1. ferroelectric orthorhombic hafnia, Ti_Hf-F_O, charge -1, spin 1, on the O site with 3 Hf at a mean 2.10 Å, about C1 symmetry, nucleus: O with 3 Hf at 2.10 to 2.16 Å and 1 Ti at 2.16 Å, 2.16 Å from the atom with the most spin: PBEsol on HSE06 geometries (remark: the electron may be partly the host's own) isotropic part of the ¹⁷O hyperfine tensor 2.56 MHz, A_dip(¹⁷O) (A∥ = A_iso + 2A_dip) 0.74 MHz, ¹⁷O quadrupolar coupling constant C_Q -1.16 MHz, atomic spin population (Voronoi partitioning) 0.034 electrons